Simulation summary

InAlSb2 (P-4m2), temperature: 300, mass of: In, mass: 69.7 by Boltzmann equation in the hybrid HSE06, with In's mass set to 69.7 → relative coherence contribution to the lattice thermal conductivity at 300 K (BTE, HSE06, mass of one element modified) 0.09 %, proportion of heat-carrying phonon scattering due to 4-phonon interactions at 300 K (Peierls-Boltzmann equation, HSE06 hybrid functional, one element assigned a different mass) 21.0 %, κL-weighted median phonon MFP at 300 K (HSE06 BTE, one element's atomic mass modified) 650.9 nm, a-axis phonon thermal conductivity κph at T = 300 K from HSE06 Boltzmann transport with one element's mass artificially changed 29.43 W m-1 K-1, b-axis lattice thermal conductivity κ_lat at 300 K with mass substitution on one element (HSE06, phonon BTE) 29.43 W m-1 K-1, lattice thermal conductivity along the c axis at 300 K (BTE, HSE06) with the atomic mass of one element altered 24.48 W m-1 K-1
Mg3MoN4 (Pmn21), temperature: 300, mass of: Mo, mass: 24.3 by Boltzmann equation in the hybrid HSE06, with Mo's mass set to 24.3 → relative coherence contribution to the lattice thermal conductivity at 300 K (BTE, HSE06, mass of one element modified) 0.85 %, proportion of heat-carrying phonon scattering due to 4-phonon interactions at 300 K (Peierls-Boltzmann equation, HSE06 hybrid functional, one element assigned a different mass) 2.7 %, κL-weighted median phonon MFP at 300 K (HSE06 BTE, one element's atomic mass modified) 131.4 nm, a-axis phonon thermal conductivity κph at T = 300 K from HSE06 Boltzmann transport with one element's mass artificially changed 40.10 W m-1 K-1, b-axis lattice thermal conductivity κ_lat at 300 K with mass substitution on one element (HSE06, phonon BTE) 36.00 W m-1 K-1, lattice thermal conductivity along the c axis at 300 K (BTE, HSE06) with the atomic mass of one element altered 41.67 W m-1 K-1
BaTi(PO4)2 (C2/c), temperature: 300, mass of: Ba, mass: 87.6 by Boltzmann equation in the hybrid HSE06, with Ba's mass set to 87.6 → relative coherence contribution to the lattice thermal conductivity at 300 K (BTE, HSE06, mass of one element modified) 25.02 %, proportion of heat-carrying phonon scattering due to 4-phonon interactions at 300 K (Peierls-Boltzmann equation, HSE06 hybrid functional, one element assigned a different mass) 18.6 %, κL-weighted median phonon MFP at 300 K (HSE06 BTE, one element's atomic mass modified) 2.3 nm, a-axis phonon thermal conductivity κph at T = 300 K from HSE06 Boltzmann transport with one element's mass artificially changed 1.25 W m-1 K-1, b-axis lattice thermal conductivity κ_lat at 300 K with mass substitution on one element (HSE06, phonon BTE) 2.53 W m-1 K-1, lattice thermal conductivity along the c axis at 300 K (BTE, HSE06) with the atomic mass of one element altered 1.78 W m-1 K-1
behierite (TaBO4), temperature: 300, mass of: Ta, mass: 45.0 by Boltzmann equation in the hybrid HSE06, with Ta's mass set to 45 → relative coherence contribution to the lattice thermal conductivity at 300 K (BTE, HSE06, mass of one element modified) 1.06 %, proportion of heat-carrying phonon scattering due to 4-phonon interactions at 300 K (Peierls-Boltzmann equation, HSE06 hybrid functional, one element assigned a different mass) 2.2 %, κL-weighted median phonon MFP at 300 K (HSE06 BTE, one element's atomic mass modified) 87.3 nm, a-axis phonon thermal conductivity κph at T = 300 K from HSE06 Boltzmann transport with one element's mass artificially changed 53.44 W m-1 K-1, b-axis lattice thermal conductivity κ_lat at 300 K with mass substitution on one element (HSE06, phonon BTE) 53.44 W m-1 K-1, lattice thermal conductivity along the c axis at 300 K (BTE, HSE06) with the atomic mass of one element altered 77.56 W m-1 K-1
sinoite (Si2ON2), temperature: 300, mass of: O, mass: 64.0 by Boltzmann equation in the hybrid HSE06, with O's mass set to 64 → relative coherence contribution to the lattice thermal conductivity at 300 K (BTE, HSE06, mass of one element modified) 0.23 %, proportion of heat-carrying phonon scattering due to 4-phonon interactions at 300 K (Peierls-Boltzmann equation, HSE06 hybrid functional, one element assigned a different mass) 9.0 %, κL-weighted median phonon MFP at 300 K (HSE06 BTE, one element's atomic mass modified) 126.8 nm, a-axis phonon thermal conductivity κph at T = 300 K from HSE06 Boltzmann transport with one element's mass artificially changed 61.32 W m-1 K-1, b-axis lattice thermal conductivity κ_lat at 300 K with mass substitution on one element (HSE06, phonon BTE) 80.31 W m-1 K-1, lattice thermal conductivity along the c axis at 300 K (BTE, HSE06) with the atomic mass of one element altered 84.52 W m-1 K-1
LaAuO3 (Pbcm), temperature: 300, mass of: Au, mass: 79.0 by Boltzmann equation in the hybrid HSE06, with Au's mass set to 79 → relative coherence contribution to the lattice thermal conductivity at 300 K (BTE, HSE06, mass of one element modified) 4.99 %, proportion of heat-carrying phonon scattering due to 4-phonon interactions at 300 K (Peierls-Boltzmann equation, HSE06 hybrid functional, one element assigned a different mass) 3.9 %, κL-weighted median phonon MFP at 300 K (HSE06 BTE, one element's atomic mass modified) 50.3 nm, a-axis phonon thermal conductivity κph at T = 300 K from HSE06 Boltzmann transport with one element's mass artificially changed 5.54 W m-1 K-1, b-axis lattice thermal conductivity κ_lat at 300 K with mass substitution on one element (HSE06, phonon BTE) 4.79 W m-1 K-1, lattice thermal conductivity along the c axis at 300 K (BTE, HSE06) with the atomic mass of one element altered 8.21 W m-1 K-1
Na2BaGeO4 (I-42m), temperature: 300, mass of: Na, mass: 6.9 by Boltzmann equation in the hybrid HSE06, with Na's mass set to 6.9 → relative coherence contribution to the lattice thermal conductivity at 300 K (BTE, HSE06, mass of one element modified) 12.42 %, proportion of heat-carrying phonon scattering due to 4-phonon interactions at 300 K (Peierls-Boltzmann equation, HSE06 hybrid functional, one element assigned a different mass) 14.4 %, κL-weighted median phonon MFP at 300 K (HSE06 BTE, one element's atomic mass modified) 4.0 nm, a-axis phonon thermal conductivity κph at T = 300 K from HSE06 Boltzmann transport with one element's mass artificially changed 2.57 W m-1 K-1, b-axis lattice thermal conductivity κ_lat at 300 K with mass substitution on one element (HSE06, phonon BTE) 2.57 W m-1 K-1, lattice thermal conductivity along the c axis at 300 K (BTE, HSE06) with the atomic mass of one element altered 2.17 W m-1 K-1
Mg5SeS4 (I4/mmm), temperature: 300, mass of: Se, mass: 32.1 by Boltzmann equation in the hybrid HSE06, with Se's mass set to 32.1 → relative coherence contribution to the lattice thermal conductivity at 300 K (BTE, HSE06, mass of one element modified) 8.88 %, proportion of heat-carrying phonon scattering due to 4-phonon interactions at 300 K (Peierls-Boltzmann equation, HSE06 hybrid functional, one element assigned a different mass) 17.9 %, κL-weighted median phonon MFP at 300 K (HSE06 BTE, one element's atomic mass modified) 26.5 nm, a-axis phonon thermal conductivity κph at T = 300 K from HSE06 Boltzmann transport with one element's mass artificially changed 8.98 W m-1 K-1, b-axis lattice thermal conductivity κ_lat at 300 K with mass substitution on one element (HSE06, phonon BTE) 8.98 W m-1 K-1, lattice thermal conductivity along the c axis at 300 K (BTE, HSE06) with the atomic mass of one element altered 7.38 W m-1 K-1
MgCdGe2P4 (I-4), temperature: 300, grain: 20, mass of: Cd, mass: 24.3 by Boltzmann equation in the hybrid HSE06, with Cd's mass set to 24.3 → relative coherence contribution to the lattice thermal conductivity at 300 K (BTE, HSE06, mass of one element modified) 0.56 %, proportion of heat-carrying phonon scattering due to 4-phonon interactions at 300 K (Peierls-Boltzmann equation, HSE06 hybrid functional, one element assigned a different mass) 7.3 %, κL-weighted median phonon MFP at 300 K (HSE06 BTE, one element's atomic mass modified) 244.8 nm, a-axis phonon thermal conductivity κph at T = 300 K from HSE06 Boltzmann transport with one element's mass artificially changed 23.12 W m-1 K-1, b-axis lattice thermal conductivity κ_lat at 300 K with mass substitution on one element (HSE06, phonon BTE) 23.12 W m-1 K-1, lattice thermal conductivity along the c axis at 300 K (BTE, HSE06) with the atomic mass of one element altered 26.53 W m-1 K-1
MgZn3O4 (P-43m), temperature: 300, mass of: Mg, mass: 112.4 by Boltzmann equation in the hybrid HSE06, with Mg's mass set to 112.4 → relative coherence contribution to the lattice thermal conductivity at 300 K (BTE, HSE06, mass of one element modified) 1.00 %, proportion of heat-carrying phonon scattering due to 4-phonon interactions at 300 K (Peierls-Boltzmann equation, HSE06 hybrid functional, one element assigned a different mass) 7.8 %, κL-weighted median phonon MFP at 300 K (HSE06 BTE, one element's atomic mass modified) 138.5 nm, a-axis phonon thermal conductivity κph at T = 300 K from HSE06 Boltzmann transport with one element's mass artificially changed 43.88 W m-1 K-1, b-axis lattice thermal conductivity κ_lat at 300 K with mass substitution on one element (HSE06, phonon BTE) 43.88 W m-1 K-1, lattice thermal conductivity along the c axis at 300 K (BTE, HSE06) with the atomic mass of one element altered 43.88 W m-1 K-1
CaSc2Te4 (P2/m), temperature: 300, mass of: Ca, mass: 207.0 by Boltzmann equation in the hybrid HSE06, with Ca's mass set to 207 → relative coherence contribution to the lattice thermal conductivity at 300 K (BTE, HSE06, mass of one element modified) 3.76 %, proportion of heat-carrying phonon scattering due to 4-phonon interactions at 300 K (Peierls-Boltzmann equation, HSE06 hybrid functional, one element assigned a different mass) 6.7 %, κL-weighted median phonon MFP at 300 K (HSE06 BTE, one element's atomic mass modified) 22.9 nm, a-axis phonon thermal conductivity κph at T = 300 K from HSE06 Boltzmann transport with one element's mass artificially changed 2.41 W m-1 K-1, b-axis lattice thermal conductivity κ_lat at 300 K with mass substitution on one element (HSE06, phonon BTE) 2.81 W m-1 K-1, lattice thermal conductivity along the c axis at 300 K (BTE, HSE06) with the atomic mass of one element altered 1.63 W m-1 K-1
Cu2CdSnTe2S2 (C2), temperature: 300, mass of: S, mass: 127.6 by Boltzmann equation in the hybrid HSE06, with S's mass set to 127.6 → relative coherence contribution to the lattice thermal conductivity at 300 K (BTE, HSE06, mass of one element modified) 2.64 %, proportion of heat-carrying phonon scattering due to 4-phonon interactions at 300 K (Peierls-Boltzmann equation, HSE06 hybrid functional, one element assigned a different mass) 14.7 %, κL-weighted median phonon MFP at 300 K (HSE06 BTE, one element's atomic mass modified) 76.3 nm, a-axis phonon thermal conductivity κph at T = 300 K from HSE06 Boltzmann transport with one element's mass artificially changed 3.66 W m-1 K-1, b-axis lattice thermal conductivity κ_lat at 300 K with mass substitution on one element (HSE06, phonon BTE) 3.62 W m-1 K-1, lattice thermal conductivity along the c axis at 300 K (BTE, HSE06) with the atomic mass of one element altered 3.83 W m-1 K-1
chalcopyrite AgAlSe2 (I-42d), temperature: 300, mass of: Ag, mass: 6.9 by Boltzmann equation in the hybrid HSE06, with Ag's mass set to 6.9 → relative coherence contribution to the lattice thermal conductivity at 300 K (BTE, HSE06, mass of one element modified) 3.31 %, proportion of heat-carrying phonon scattering due to 4-phonon interactions at 300 K (Peierls-Boltzmann equation, HSE06 hybrid functional, one element assigned a different mass) 20.8 %, κL-weighted median phonon MFP at 300 K (HSE06 BTE, one element's atomic mass modified) 51.3 nm, a-axis phonon thermal conductivity κph at T = 300 K from HSE06 Boltzmann transport with one element's mass artificially changed 4.23 W m-1 K-1, b-axis lattice thermal conductivity κ_lat at 300 K with mass substitution on one element (HSE06, phonon BTE) 4.23 W m-1 K-1, lattice thermal conductivity along the c axis at 300 K (BTE, HSE06) with the atomic mass of one element altered 4.01 W m-1 K-1
stannite CuZn2InSe4, temperature: 300, mass of: In, mass: 65.4 by Boltzmann equation in the hybrid HSE06, with In's mass set to 65.4 → relative coherence contribution to the lattice thermal conductivity at 300 K (BTE, HSE06, mass of one element modified) 2.04 %, proportion of heat-carrying phonon scattering due to 4-phonon interactions at 300 K (Peierls-Boltzmann equation, HSE06 hybrid functional, one element assigned a different mass) 14.2 %, κL-weighted median phonon MFP at 300 K (HSE06 BTE, one element's atomic mass modified) 129.5 nm, a-axis phonon thermal conductivity κph at T = 300 K from HSE06 Boltzmann transport with one element's mass artificially changed 7.92 W m-1 K-1, b-axis lattice thermal conductivity κ_lat at 300 K with mass substitution on one element (HSE06, phonon BTE) 7.92 W m-1 K-1, lattice thermal conductivity along the c axis at 300 K (BTE, HSE06) with the atomic mass of one element altered 8.25 W m-1 K-1
Ga2Si2O7 (C2/c), temperature: 300, mass of: O, mass: 64.0 by Boltzmann equation in the hybrid HSE06, with O's mass set to 64 → relative coherence contribution to the lattice thermal conductivity at 300 K (BTE, HSE06, mass of one element modified) 5.96 %, proportion of heat-carrying phonon scattering due to 4-phonon interactions at 300 K (Peierls-Boltzmann equation, HSE06 hybrid functional, one element assigned a different mass) 10.8 %, κL-weighted median phonon MFP at 300 K (HSE06 BTE, one element's atomic mass modified) 79.7 nm, a-axis phonon thermal conductivity κph at T = 300 K from HSE06 Boltzmann transport with one element's mass artificially changed 6.46 W m-1 K-1, b-axis lattice thermal conductivity κ_lat at 300 K with mass substitution on one element (HSE06, phonon BTE) 6.24 W m-1 K-1, lattice thermal conductivity along the c axis at 300 K (BTE, HSE06) with the atomic mass of one element altered 7.89 W m-1 K-1
chalcopyrite MgSnP2, temperature: 300, mass of: Mg, mass: 118.7 by Boltzmann equation in the hybrid HSE06, with Mg's mass set to 118.7 → relative coherence contribution to the lattice thermal conductivity at 300 K (BTE, HSE06, mass of one element modified) 0.39 %, proportion of heat-carrying phonon scattering due to 4-phonon interactions at 300 K (Peierls-Boltzmann equation, HSE06 hybrid functional, one element assigned a different mass) 11.4 %, κL-weighted median phonon MFP at 300 K (HSE06 BTE, one element's atomic mass modified) 437.1 nm, a-axis phonon thermal conductivity κph at T = 300 K from HSE06 Boltzmann transport with one element's mass artificially changed 24.23 W m-1 K-1, b-axis lattice thermal conductivity κ_lat at 300 K with mass substitution on one element (HSE06, phonon BTE) 24.23 W m-1 K-1, lattice thermal conductivity along the c axis at 300 K (BTE, HSE06) with the atomic mass of one element altered 26.70 W m-1 K-1
LiCaAs (Pnma), temperature: 300, mass of: Li, mass: 24.0 by Boltzmann equation in the hybrid HSE06, with Li's mass set to 24 → relative coherence contribution to the lattice thermal conductivity at 300 K (BTE, HSE06, mass of one element modified) 7.00 %, proportion of heat-carrying phonon scattering due to 4-phonon interactions at 300 K (Peierls-Boltzmann equation, HSE06 hybrid functional, one element assigned a different mass) 10.0 %, κL-weighted median phonon MFP at 300 K (HSE06 BTE, one element's atomic mass modified) 11.8 nm, a-axis phonon thermal conductivity κph at T = 300 K from HSE06 Boltzmann transport with one element's mass artificially changed 3.40 W m-1 K-1, b-axis lattice thermal conductivity κ_lat at 300 K with mass substitution on one element (HSE06, phonon BTE) 4.47 W m-1 K-1, lattice thermal conductivity along the c axis at 300 K (BTE, HSE06) with the atomic mass of one element altered 3.20 W m-1 K-1
Cd4OS3 (P-43m), temperature: 300, grain: 20, mass of: S, mass: 79.0 by Boltzmann equation in the hybrid HSE06, with S's mass set to 79 → relative coherence contribution to the lattice thermal conductivity at 300 K (BTE, HSE06, mass of one element modified) 2.07 %, proportion of heat-carrying phonon scattering due to 4-phonon interactions at 300 K (Peierls-Boltzmann equation, HSE06 hybrid functional, one element assigned a different mass) 17.2 %, κL-weighted median phonon MFP at 300 K (HSE06 BTE, one element's atomic mass modified) 88.8 nm, a-axis phonon thermal conductivity κph at T = 300 K from HSE06 Boltzmann transport with one element's mass artificially changed 5.49 W m-1 K-1, b-axis lattice thermal conductivity κ_lat at 300 K with mass substitution on one element (HSE06, phonon BTE) 5.49 W m-1 K-1, lattice thermal conductivity along the c axis at 300 K (BTE, HSE06) with the atomic mass of one element altered 5.49 W m-1 K-1
CuAl3Sb2Se2 (P-4m2), temperature: 300, grain: 20, mass of: Sb, mass: 74.9 by Boltzmann equation in the hybrid HSE06, with Sb's mass set to 74.9 → relative coherence contribution to the lattice thermal conductivity at 300 K (BTE, HSE06, mass of one element modified) 1.37 %, proportion of heat-carrying phonon scattering due to 4-phonon interactions at 300 K (Peierls-Boltzmann equation, HSE06 hybrid functional, one element assigned a different mass) 14.9 %, κL-weighted median phonon MFP at 300 K (HSE06 BTE, one element's atomic mass modified) 132.4 nm, a-axis phonon thermal conductivity κph at T = 300 K from HSE06 Boltzmann transport with one element's mass artificially changed 7.75 W m-1 K-1, b-axis lattice thermal conductivity κ_lat at 300 K with mass substitution on one element (HSE06, phonon BTE) 7.75 W m-1 K-1, lattice thermal conductivity along the c axis at 300 K (BTE, HSE06) with the atomic mass of one element altered 4.38 W m-1 K-1
La2CrO6 (C2/c), temperature: 300, mass of: Cr, mass: 32.1 by Boltzmann equation in the hybrid HSE06, with Cr's mass set to 32.1 → relative coherence contribution to the lattice thermal conductivity at 300 K (BTE, HSE06, mass of one element modified) 21.63 %, proportion of heat-carrying phonon scattering due to 4-phonon interactions at 300 K (Peierls-Boltzmann equation, HSE06 hybrid functional, one element assigned a different mass) 19.9 %, κL-weighted median phonon MFP at 300 K (HSE06 BTE, one element's atomic mass modified) 6.5 nm, a-axis phonon thermal conductivity κph at T = 300 K from HSE06 Boltzmann transport with one element's mass artificially changed 1.22 W m-1 K-1, b-axis lattice thermal conductivity κ_lat at 300 K with mass substitution on one element (HSE06, phonon BTE) 2.16 W m-1 K-1, lattice thermal conductivity along the c axis at 300 K (BTE, HSE06) with the atomic mass of one element altered 2.31 W m-1 K-1
Mg3CdO4 (Pmn21), temperature: 300, mass of: Cd, mass: 200.6 by Boltzmann equation in the hybrid HSE06, with Cd's mass set to 200.6 → relative coherence contribution to the lattice thermal conductivity at 300 K (BTE, HSE06, mass of one element modified) 1.42 %, proportion of heat-carrying phonon scattering due to 4-phonon interactions at 300 K (Peierls-Boltzmann equation, HSE06 hybrid functional, one element assigned a different mass) 6.7 %, κL-weighted median phonon MFP at 300 K (HSE06 BTE, one element's atomic mass modified) 279.8 nm, a-axis phonon thermal conductivity κph at T = 300 K from HSE06 Boltzmann transport with one element's mass artificially changed 20.05 W m-1 K-1, b-axis lattice thermal conductivity κ_lat at 300 K with mass substitution on one element (HSE06, phonon BTE) 18.58 W m-1 K-1, lattice thermal conductivity along the c axis at 300 K (BTE, HSE06) with the atomic mass of one element altered 24.28 W m-1 K-1
CdAlBiTe (R3m), temperature: 300, mass of: Bi, mass: 53.0 by Boltzmann equation in the hybrid HSE06, with Bi's mass set to 53 → relative coherence contribution to the lattice thermal conductivity at 300 K (BTE, HSE06, mass of one element modified) 0.53 %, proportion of heat-carrying phonon scattering due to 4-phonon interactions at 300 K (Peierls-Boltzmann equation, HSE06 hybrid functional, one element assigned a different mass) 21.2 %, κL-weighted median phonon MFP at 300 K (HSE06 BTE, one element's atomic mass modified) 73.3 nm, a-axis phonon thermal conductivity κph at T = 300 K from HSE06 Boltzmann transport with one element's mass artificially changed 7.76 W m-1 K-1, b-axis lattice thermal conductivity κ_lat at 300 K with mass substitution on one element (HSE06, phonon BTE) 7.76 W m-1 K-1, lattice thermal conductivity along the c axis at 300 K (BTE, HSE06) with the atomic mass of one element altered 6.58 W m-1 K-1
pyrochlore Cd2Ta2O7, temperature: 300, mass of: Cd, mass: 40.1 by Boltzmann equation in the hybrid HSE06, with Cd's mass set to 40.1 → relative coherence contribution to the lattice thermal conductivity at 300 K (BTE, HSE06, mass of one element modified) 41.46 %, proportion of heat-carrying phonon scattering due to 4-phonon interactions at 300 K (Peierls-Boltzmann equation, HSE06 hybrid functional, one element assigned a different mass) 29.8 %, κL-weighted median phonon MFP at 300 K (HSE06 BTE, one element's atomic mass modified) 2.5 nm, a-axis phonon thermal conductivity κph at T = 300 K from HSE06 Boltzmann transport with one element's mass artificially changed 2.16 W m-1 K-1, b-axis lattice thermal conductivity κ_lat at 300 K with mass substitution on one element (HSE06, phonon BTE) 2.16 W m-1 K-1, lattice thermal conductivity along the c axis at 300 K (BTE, HSE06) with the atomic mass of one element altered 2.16 W m-1 K-1
chalcopyrite LiInTe2, temperature: 300, mass of: Li, mass: 107.9 by Boltzmann equation in the hybrid HSE06, with Li's mass set to 107.9 → relative coherence contribution to the lattice thermal conductivity at 300 K (BTE, HSE06, mass of one element modified) 2.47 %, proportion of heat-carrying phonon scattering due to 4-phonon interactions at 300 K (Peierls-Boltzmann equation, HSE06 hybrid functional, one element assigned a different mass) 17.4 %, κL-weighted median phonon MFP at 300 K (HSE06 BTE, one element's atomic mass modified) 91.6 nm, a-axis phonon thermal conductivity κph at T = 300 K from HSE06 Boltzmann transport with one element's mass artificially changed 2.60 W m-1 K-1, b-axis lattice thermal conductivity κ_lat at 300 K with mass substitution on one element (HSE06, phonon BTE) 2.60 W m-1 K-1, lattice thermal conductivity along the c axis at 300 K (BTE, HSE06) with the atomic mass of one element altered 3.37 W m-1 K-1